## MnFe₃Ag₂Al₆ in I4mm, No. 107
DFT-PBEsol results
DOS near EF (about ±0.4 eV): 0.710 states/eV per atom
spin polarization around the Fermi energy: -34.90 %
GH: 75.25 GPa
VRH-averaged elastic modulus E: 192.5 GPa
maximum phonon frequency at Γ (simulation cell): 393.3 cm-1
maximum atom-resolved spin moment: 2.115 μB

## LaY₄Ta₂O₁₂ in Cm, No. 8
WC results
remark: doubtful: a missing or small moment may come from starting with too little spin, or none
DOS near EF (about ±0.4 eV): 0.082 states/eV per atom